HSE06 gives Ca3Cd3CoO8 (space group R-3m) a sizes of the largest moments within atomic spheres (Co) of 1.17 μB.
r2SCAN+rVV10 gives C4H8N2O4 (space group Pbca) a mean Bader basin volume (C) of 5.5 Å³, a mean Bader basin volume (H) of 3.8 Å³, a mean Bader basin volume (O) of 16.0 Å³ and a mean Bader basin volume (N) of 13.7 Å³.
r2SCAN predicts that IrRh2Se6 (space group C2/m) has a mean interband ε2 from 800 to 2500 nm of 17.
r2SCAN+rVV10 gives C8H5NO5 (space group P21/c) a hole mass (along c) of 3.1 m_e and a hole mass (along b) of 24 m_e.
r2SCAN predicts that Mg5Sb (space group Cmmm) has a bulk modulus of 44 GPa.
r2SCAN predicts that Ba2PdAs2O8 (space group C2/m) has a volume of 17.6 Å³/atom.
r2SCAN+rVV10 predicts that Rb4PoS (space group R-3m) has an electrons per atom (filled shells, Rb 4p) of 6.0, a band centre from the valence band top (filled shells, Rb 4p) of -11.11 eV, an electrons per atom (filled shells, Po 6p) of 5.3, a band centre from the valence band top (filled shells, Po 6p) of -0.28 eV, an electrons per atom (filled shells, S 3p) of 5.4 and a band centre from the valence band top (filled shells, S 3p) of -0.67 eV.
HSE06 predicts that Al2Mo3GeSi3 (space group C2) has a theoretical band gap of 0.00 eV.